Computed values

Crystal & Symmetry & Case & Method & Remark & Result & expt. \\
\hline
triclinic SrCu$_{2}$SiS$_{3}$Se & No. 1 & +0.8% biaxial strain in the (001) plane & DFT (PBEsol) & - & static k value 13 & - \\
orthorhombic Au$_{2}$SnS$_{2}$Se & No. 36 & - & DFT (r2SCAN) & without LO-TO splitting & highest phonon wavenumber at q = 0 (without LO–TO splitting) 374 cm-1 & - \\
tetragonal Pd$_{4}$Pt$_{4}$Ag & No. 139 & - & DFT (PBEsol) & - & incompressibility 228 GPa & - \\
trigonal strontium hexafluoroplumbate & No. 149 & - & PET-MAD-S 1.6 (machine-learned potential) & - & C44 32.96 GPa; isotropic Poisson ratio (VRH) 0.223; isotropic aggregate V$_{P}$ 2.952 km/s; polycrystalline shear wave velocity 1.762 km/s; Debye temperature (elastic) 219.6 K & - \\
Rb2AsCl5 & I4mm & - & r2SCAN+D4 & - & static k value 7 & - \\
Sr2Au2MgO2Se2 & I4/mmm & - & MACE-MPA-0+D3(BJ) (machine-learned potential) & - & C44 23.36 GPa; isotropic Poisson ratio (VRH) 0.319; isotropic aggregate V$_{P}$ 3.990 km/s; polycrystalline shear wave velocity 2.058 km/s; Debye temperature (elastic) 263.9 K & - \\
cubic ZrVW$_{4}$ & No. 216 & on the lattice of ZrNbW4 & DFT-LDA & - & density of states N(E) averaged over approximately E$_{F}$ ± 0.2 eV 0.695 states/eV per atom & - \\
trigonal NbWSSe$_{3}$ & No. 156 & +0.8% biaxial strain in the (0001) plane & r2SCAN+D3(BJ) & - & computed VBM–CBM gap 0.0 eV & - \\
rhombohedral YInS$_{2}$ & No. 166 & - & DFT (PBEsol) & - & static k value 34 & - \\
monoclinic La$_{2}$Zn$_{3}$Hg$_{3}$Si$_{2}$ & No. 5 & - & DFT (r2SCAN) & - & density of states N(E) averaged over approximately E$_{F}$ ± 0.4 eV 0.270 states/eV per atom; maximum zone-centre phonon frequency ω$_{max}$ of the modelled cell 326.8 cm-1; formation energy referenced to the I4mm phases of LaZn$_{3}$Si and LaHg$_{3}$Si -17.01 meV/atom & - \\
MgZn3Te4 & Pmm2 & - & PET-OMat-S (machine-learned potential) & - & average lattice thermal conductivity at 300 K 10.88 W/m-K; average lattice thermal conductivity of the isotopically pure crystal at 300 K 11.17 W/m-K & - \\
hexagonal LaCu$_{2}$Ga$_{3}$ & No. 191 & - & DFT (PBEsol) & - & C33 181.2 GPa; C44 66.74 GPa; isotropic Poisson ratio (VRH) 0.282; isotropic aggregate V$_{P}$ 4.627 km/s; polycrystalline shear wave velocity 2.548 km/s; Debye temperature (elastic) 329.5 K & - \\
Ge3Sn6C & R3m & - & HSEsol & - & density of states N(E) averaged over approximately E$_{F}$ ± 0.2 eV 0.105 states/eV per atom & - \\
orthorhombic IrPd$_{2}$Al$_{4}$ & No. 65 & - & PET-OMat-S (machine-learned potential) & without LO-TO splitting & highest phonon wavenumber at q = 0 (without LO–TO splitting) 343 cm-1 & - \\
tetragonal MgAg$_{2}$SiTe$_{4}$ & No. 82 & - & DFT (PBEsol) & without LO-TO splitting & highest phonon wavenumber at q = 0 (without LO–TO splitting) 335 cm-1 & - \\
Au2AgGa2 & P-3m1 & - & PET-OMat-S (machine-learned potential) & - & Voigt–Reuss–Hill shear modulus 9.17 GPa; Hill-averaged Young's modulus 26.47 GPa; C11 94.99 GPa; C12 83.05 GPa; C13 65.24 GPa; C33 86.13 GPa & - \\
ordered AlTe₀.₂₅Se₀.₂₅S₀.₅ & No. 160 & at 2 GPa & r2SCAN+D3(BJ) & - & lowest zone-center optical phonon frequency (negative if imaginary) 30.23 cm-1 & - \\
rhombohedral Au$_{3}$InSnBi & No. 146 & +1.8% shear strain between [11-20] and [1-100] & DFT (r2SCAN) & - & density of states N(E) averaged over approximately E$_{F}$ ± 0.2 eV 0.397 states/eV per atom; E$_{strain}$ 0.167 meV/atom; shear stress σ$_{s}$ 0.123 GPa & - \\
trigonal HfHgSe$_{2}$ & No. 156 & on the lattice of HfHgS2 & DFT-LDA & doubtful: the gap is so narrow that the bands may be crossed or inverted & computed VBM–CBM gap 0.0 eV & - \\
monoclinic Ga$_{4}$Ge$_{4}$TeS$_{3}$ & No. 6 & - & rVV10 & - & average distance from Te to its 3 nearest neighbors 2.684 Å; average distance from S to its 3 nearest neighbors 2.445 Å & - \\
orthorhombic GaAl$_{2}$Sb$_{3}$ & No. 71 & - & DFT (r2SCAN) & - & volume 23 Å3/atom & - \\
TiV4AlC2 & P-6m2 & - & MACE-MPA-0 (machine-learned potential) & - & incompressibility 204 GPa & - \\
hexagonal LaCu$_{2}$Ni$_{3}$ & No. 191 & - & hybrid DFT (HSE06) & - & ΔE$_{f}$ -0.2 eV atom⁻¹ & formation enthalpy -128.3 kJ/mol (298 K) \\
CdZn3S3Te & P3m1 & - & hybrid DFT (HSE06) & without LO-TO splitting & highest phonon wavenumber at q = 0 (without LO–TO splitting) 332 cm-1 & - \\